Computed values

1. HfO6Sr2Zr [C2/m]: MACE-MPA-0+D3(BJ) (machine-learned potential) ΔEf -3.57 eV per atom
2. CoScTe [P-43m]: GGA-PBEsol volume per atom 19.1 Å³ per atom